Calculated properties

| Formula | Space group | Method | Atomic volume [Å3/atom] |
|---|---|---|---|
| Ca$_2$TiO$_4$ | #139 | r²SCAN | 12.4 |